Computed values

Crystal	Symmetry	Method	Remark	Result
monoclinic Y3Ni7P4	C2/m, No. 12	r²SCAN	-	elastic constant (C44) 94.6 GPa; elastic constant (C55) 69.7 GPa; elastic constant (C66) 96.9 GPa; elastic constant (C15) 3.4 GPa; elastic constant (C25) -2.0 GPa; elastic constant (C35) 19.7 GPa
monoclinic Y5CS5	C2/m, No. 12	r²SCAN	-	elastic constant (C11) 168 GPa; elastic constant (C12) 35.3 GPa; elastic constant (C13) 46.8 GPa; elastic constant (C22) 209 GPa; elastic constant (C23) 30.5 GPa; elastic constant (C33) 168 GPa
triclinic C14H11ClF3N	P-1, No. 2	r2SCAN+rVV10	-	elastic constant (C44) 8.5 GPa; elastic constant (C55) 13.0 GPa; elastic constant (C66) 11.4 GPa; elastic constant (C14) -6.8 GPa; elastic constant (C15) 8.0 GPa; elastic constant (C16) -9.3 GPa
SrAgGe3	I4mm	r²SCAN	-	elastic constant (C11) 83.5 GPa; elastic constant (C12) 58.9 GPa; elastic constant (C13) 48.0 GPa; elastic constant (C33) 99.6 GPa; elastic constant (C44) 34.3 GPa; elastic constant (C66) 19.1 GPa
monoclinic LiCrW2O8	C2/c, No. 15	r2SCAN+U	-	elastic constant (C44) 82.3 GPa; elastic constant (C55) 80.4 GPa; elastic constant (C66) 58.2 GPa; elastic constant (C15) 10.3 GPa; elastic constant (C25) 0.7 GPa; elastic constant (C35) 23.5 GPa
AuSeBr	Pnma	r2SCAN+rVV10	-	elastic constant (C11) 50.5 GPa; elastic constant (C12) 16.0 GPa; elastic constant (C13) 25.6 GPa; elastic constant (C22) 40.4 GPa; elastic constant (C23) 26.4 GPa; elastic constant (C33) 62.4 GPa
orthorhombic Y4C2As	Cmcm, No. 63	r²SCAN	-	elastic constant (C44) 55.8 GPa; elastic constant (C55) 70.4 GPa; elastic constant (C66) 79.1 GPa
orthorhombic CaRhZn2	Cmcm, No. 63	r²SCAN	elastically unstable	elastic constant (C44) -2.5 GPa; elastic constant (C55) 46.1 GPa; elastic constant (C66) 19.3 GPa
tetragonal SmMnSi	P4/nmm, No. 129	r²SCAN	-	elastic constant (C11) 156 GPa; elastic constant (C12) 33.8 GPa; elastic constant (C13) 51.4 GPa; elastic constant (C33) 144 GPa; elastic constant (C44) 60.9 GPa; elastic constant (C66) 73.4 GPa
monoclinic Ba2Pt6ZnGe	C2/m, No. 12	r²SCAN	-	elastic constant (C11) 136 GPa; elastic constant (C12) 76.8 GPa; elastic constant (C13) 76.5 GPa; elastic constant (C22) 157 GPa; elastic constant (C23) 78.8 GPa; elastic constant (C33) 138 GPa
monoclinic La2ZnGa2	C2/m, No. 12	r²SCAN	-	elastic constant (C44) 52.1 GPa; elastic constant (C55) 18.6 GPa; elastic constant (C66) 36.0 GPa; elastic constant (C15) -8.0 GPa; elastic constant (C25) 6.6 GPa; elastic constant (C35) 5.1 GPa
rhombohedral SrMg2Au2Ga2	R-3m, No. 166	r²SCAN	-	elastic constant (C11) 135 GPa; elastic constant (C12) 49.8 GPa; elastic constant (C13) 40.2 GPa; elastic constant (C33) 67.6 GPa; elastic constant (C44) 25.4 GPa; elastic constant (C14) -2.2 GPa